Within optB86b-vdW on r2SCAN geometries, dissolved Pd in IrO2 (P42/mnm) (rich limits set by the pure elements or spontaneous vacancies, ignoring other compounds) (remark: the same calculation in r2SCAN missed its lab check; this route is in doubt) is found to have an equilibrium activation energy of diffusion by Ir vacancies, from its most stable site (Ir-rich) of 7.32 eV and an equilibrium activation energy of diffusion by Ir vacancies, from its most stable site (O-rich) of 4.48 eV.